Simulation summary

1. trigonal V₂Ag₂MgBaO₈ in P3̄, no. 147, [0001] axis strained by +1.6%, remaining dimensions unchanged: DFT-PBEsol E_strain 0.915 meV per atom, stress along the uniaxial loading direction (positive for tension) 1.729 GPa